Simulation summary

When ordered Zr$_{2}$Te$_{0.25}$Se$_{0.5}$S$_{0.25}$ (Cm, monoclinic) (1 + 1 superlattice) is calculated with GFN1-xTB (tight binding), the mean density of states in a window of roughly ±0.4 eV centred on E$_{F}$ is 4.231 states/eV per atom.

When KO (Cmce, orthorhombic) is calculated with HSE06, the median optical transition energy E$_{med}$ is 11.66 eV.

When Au$_{2}$InSb (Amm2, orthorhombic) is calculated with PBEsol, the mean density of states in a window of roughly ±0.4 eV centred on E$_{F}$ is 0.379 states/eV per atom.

We ran LDA on GaAlHgAgO$_{4}$ (P3m1, trigonal) (1 + 1 superlattice) and found that its mean density of states in a window of roughly ±0.4 eV centred on E$_{F}$ is 0.297 states/eV per atom.

When ordered Sr$_{0.5}$Ca$_{0.5}$TiO$_{3}$ (P4/mmm, tetragonal) (2 + 2 superlattice) is calculated with PBEsol, the average volume per atom is 12 Å³/atom.

We ran Stillinger-Weber (force field) on Hg₅ZnSeSTe₄ (P3m1) ((1,1) superlattice) and found that its average volume per atom is 30 Å³/atom.

When Gd2MoO2 (I4/mmm) is calculated with PBEsol, the magnetic moment per atom is 3.6 μ_B/atom.

When SnGeSe4 (I-4) (3 + 3 superlattice) is calculated with r2SCAN, the ρ is 4.634 g/cc, the ⟨d$_{NN}$⟩ is 2.439 Å, the unit-cell edge length a is 6.013 Å, the c-axis lattice parameter is 30.16 Å, the mean bond length at the Ge site for 4-fold coordination is 2.373 Å and the mean bond length at the Sn site for 4-fold coordination is 2.548 Å.